* bilayer of PtSSe (Se-Pt-S from the bottom) on H-MoTe2 with its upper layer shifted 7/12 of the cell's long diagonal from AbA AbC stacking, sites lettered from the bottom, anions in capitals, strained to a common lattice, AbA BcA is at 1/3: r²SCAN+rVV10 (remark: not checked against measurements) energy with respect to AbA BcA stacking 12.74 meV per unit cell, vdW gap d_vdW (atomic plane to atomic plane) 3.421 Å, dipole potential step (upper vacuum relative to lower vacuum) -809.0 mV